RuLaCa2O6 [P-1, No. 2] (temp. 600 K) was studied in DFT-r2SCAN, where its lattice thermal conductivity along the a axis equals 1.6 W m⁻¹ K⁻¹, its κph ∥ b equals 1.5 W m⁻¹ K⁻¹ and its c-axis lattice thermal conductivity equals 1.7 W m⁻¹ K⁻¹.
B1 calcium polonide (temp. 300 K) was studied in r²SCAN+rVV10, where its κL equals 10 W m⁻¹ K⁻¹, its isotopically pure κph equals 10 W m⁻¹ K⁻¹, its κ_lat (grain size 100 nm) equals 5.4 W m⁻¹ K⁻¹, its thermal diffusivity of the lattice equals 8.5 mm²/s, its constant-volume volumetric heat capacity ρc_v equals 1.17 MJ/(m³ K) and its anharmonic phonon linewidth as a percentage of phonon frequency (weighted by heat capacity) equals 1.7.
Rb2PtF6 (rubidium hexafluoroplatinate(IV)) [P-3m1, No. 164] (temp. 300 K) was studied in DFT-r2SCAN, where its κL equals 0.98 W m⁻¹ K⁻¹, its isotopically pure κph equals 0.98 W m⁻¹ K⁻¹, its κ_lat (grain size 100 nm) equals 0.89 W m⁻¹ K⁻¹, its thermal diffusivity of the lattice equals 0.45 mm²/s, its constant-volume volumetric heat capacity ρc_v equals 2.20 MJ/(m³ K) and its anharmonic phonon linewidth as a percentage of phonon frequency (weighted by heat capacity) equals 5.0.
InGaIrO6 [P-31c] (at 600 K) was studied in DFT-r2SCAN, where its lattice thermal conductivity along the a axis equals 4.9 W m⁻¹ K⁻¹, its κph ∥ b equals 4.9 W m⁻¹ K⁻¹ and its c-axis lattice thermal conductivity equals 4.3 W m⁻¹ K⁻¹.
Sr3SeS2 [P-3m1, No. 164] (temp. 300 K) was studied in r²SCAN+rVV10, where its κL equals 7.9 W m⁻¹ K⁻¹, its isotopically pure κph equals 8.0 W m⁻¹ K⁻¹, its κ_lat (grain size 100 nm) equals 5.1 W m⁻¹ K⁻¹, its thermal diffusivity of the lattice equals 5.6 mm²/s, its constant-volume volumetric heat capacity ρc_v equals 1.40 MJ/(m³ K) and its anharmonic phonon linewidth as a percentage of phonon frequency (weighted by heat capacity) equals 0.93.
Ag2MgSiSe3S [Cm] (at 300 K) was studied in DFT-r2SCAN, where its κL equals 0.70 W m⁻¹ K⁻¹, its isotopically pure κph equals 0.71 W m⁻¹ K⁻¹, its κ_lat (grain size 100 nm) equals 0.59 W m⁻¹ K⁻¹, its thermal diffusivity of the lattice equals 0.44 mm²/s, its constant-volume volumetric heat capacity ρc_v equals 1.57 MJ/(m³ K) and its anharmonic phonon linewidth as a percentage of phonon frequency (weighted by heat capacity) equals 7.0.
AgYBaS3 [Cmcm, No. 63] (temp. 600 K) was studied in DFT-r2SCAN, where its lattice thermal conductivity along the a axis equals 1.4 W m⁻¹ K⁻¹, its κph ∥ b equals 0.67 W m⁻¹ K⁻¹ and its c-axis lattice thermal conductivity equals 0.84 W m⁻¹ K⁻¹.
Ba3Se2S [P-3m1, No. 164] (temp. 600 K) was studied in r²SCAN+rVV10, where its lattice thermal conductivity along the a axis equals 2.5 W m⁻¹ K⁻¹, its κph ∥ b equals 2.5 W m⁻¹ K⁻¹ and its c-axis lattice thermal conductivity equals 2.6 W m⁻¹ K⁻¹.
Within DFT-r2SCAN, LiEuO2 [Pnma] (at 300 K) is found to have a κL of 3.3 W m⁻¹ K⁻¹, an isotopically pure κph of 3.3 W m⁻¹ K⁻¹, a κ_lat (grain size 100 nm) of 2.4 W m⁻¹ K⁻¹, a thermal diffusivity of the lattice of 1.3 mm²/s, a constant-volume volumetric heat capacity ρc_v of 2.59 MJ/(m³ K) and an anharmonic phonon linewidth as a percentage of phonon frequency (weighted by heat capacity) of 7.2.
Within r²SCAN+U, Co3BaO6 [C2/m, No. 12] (temp. 300 K) is found to have a lattice thermal conductivity along the a axis of 38 W m⁻¹ K⁻¹, a κph ∥ b of 34 W m⁻¹ K⁻¹ and a c-axis lattice thermal conductivity of 7.8 W m⁻¹ K⁻¹.
Within r²SCAN+rVV10, SbSiSe3 [R-3, No. 148] (temp. 300 K) is found to have a lattice thermal conductivity along the a axis of 2.3 W m⁻¹ K⁻¹, a κph ∥ b of 2.3 W m⁻¹ K⁻¹ and a c-axis lattice thermal conductivity of 0.71 W m⁻¹ K⁻¹.
Within DFT-r2SCAN, double perovskite strontium yttrium ruthenate (temp. 300 K) is found to have a lattice thermal conductivity along the a axis of 2.9 W m⁻¹ K⁻¹, a κph ∥ b of 3.0 W m⁻¹ K⁻¹ and a c-axis lattice thermal conductivity of 3.2 W m⁻¹ K⁻¹.
Within r²SCAN+rVV10, ZnBa2As2 [Cmc2_1, No. 36] (temp. 600 K) is found to have a lattice thermal conductivity along the a axis of 1.4 W m⁻¹ K⁻¹, a κph ∥ b of 0.50 W m⁻¹ K⁻¹ and a c-axis lattice thermal conductivity of 0.62 W m⁻¹ K⁻¹.
Within DFT-r2SCAN, VBiSr2O6 [Cmc2_1, No. 36] (temp. 300 K) is found to have a κL of 1.7 W m⁻¹ K⁻¹, an isotopically pure κph of 1.7 W m⁻¹ K⁻¹, a κ_lat (grain size 100 nm) of 1.3 W m⁻¹ K⁻¹, a thermal diffusivity of the lattice of 0.84 mm²/s, a constant-volume volumetric heat capacity ρc_v of 2.00 MJ/(m³ K) and an anharmonic phonon linewidth as a percentage of phonon frequency (weighted by heat capacity) of 3.5.
Within r²SCAN+U+rVV10, CdI2-type nickel(IV) oxide (temp. 600 K) is found to have a κL of 120 W m⁻¹ K⁻¹, an isotopically pure κph of 130 W m⁻¹ K⁻¹, a κ_lat (grain size 100 nm) of 67 W m⁻¹ K⁻¹, a thermal diffusivity of the lattice of 31 mm²/s, a constant-volume volumetric heat capacity ρc_v of 3.81 MJ/(m³ K) and an anharmonic phonon linewidth as a percentage of phonon frequency (weighted by heat capacity) of 0.47.
BeCdTe2 [Pmc2_1, No. 26] (temp. 600 K) was studied in r²SCAN+rVV10, where its lattice thermal conductivity along the a axis equals 3.7 W m⁻¹ K⁻¹, its κph ∥ b equals 2.7 W m⁻¹ K⁻¹ and its c-axis lattice thermal conductivity equals 2.8 W m⁻¹ K⁻¹.